DFT results

Calculations on ordered Cd0.25Hg0.5Zn0.25Te (R3m) with DFT (PBEsol) yield a mean atomic volume of 32.8 A^3/atom. Calculations on La2Ni3Pd4 (Fmmm) with MACE-MPA-0 (machine-learned potential) yield a mean atomic volume of 17.5 A^3/atom. With TASK, we obtain for CuAu-type In0.5Ga0.5As a strong-absorption onset (α = 10 μm⁻¹) of 2.275 eV, a 589 nm reflectivity of 31.81 %, a refractive index at 589 nm of 3.549, an extinction coefficient at 589 nm of 0.351, a refractive index at 193 nm of 1.791 and an extinction coefficient at 193 nm of 2.308. In the lab, unstrained Zn2In2S5 (IIIa, R3m) shows a band gap of 2.65 eV (77 K, direct, E perpendicular to c, reflection). With HSE06+D3, we obtain for Zn2In2S5 (R3m) (-2.25% biaxial strain in the (11-20) plane) a calculated bandgap energy of 1.22 eV. With vdW-DF2, we obtain for C15H15N3O2 (P-1) (at 3 GPa) a harmonic mean of the directional hole effective masses of 2.304 m_e. With DFT (r2SCAN), we obtain for Ag3Co3Al (R3m) (remark: doubtful) a mean atomic volume of 14.3 A^3/atom. With optB88-vdW, we obtain for AuAsSe (P2_1/m) (at 3 GPa) (remark: doubtful) a D(E) averaged from about 0.2 eV below to about 0.2 eV above EF of 0.391 states/eV per atom. Calculations on Hf2Ti2PdCu (Cmmm) (-1.2% biaxial strain in the (001) plane) with DFT (PBEsol) yield a mean atomic volume of 16.8 A^3/atom.